OH-terminated m-HfO2(001) (7.6 bridging OH nm⁻²), surface Hf atom (bonded to 6 O; 1.5 Å below the adsorbate-free surface's top heavy atom) beside the adsorbed product of the step O-H* + (O)2HfCl2* → (O)3HfCl* + HCl (earlier: HfCl4 binds at O-H and loses Cl as HCl, then the grafted group loses Cl as HCl to another O-H), coverage 0.95 per nm²; HSE06 ΔSCF on r²SCAN+rVV10 geometries (remark: its lab check passed, but had no case like this; the product may have lower forms; less sure for a transition metal in a compound); Hf 4f7/2 relative binding energy (substrate line set to zero) -0.24 eV